Compound & Case & Method & Remark & E$_{vac}$(P+ face) − E$_{vac}$(P− face) [eV] \\
\hline
Pca2_1 ZrO$_{2}$ (101) slab in vacuum (8 cation layers) & polar along c, unpassivated, lateral cell optimized, areas and face polarities as cut & PBEsol on r2SCAN+rVV10 geometries & not checked against measurements; the film left that phase as it relaxed, and what it became depends on the search & -0.01 \\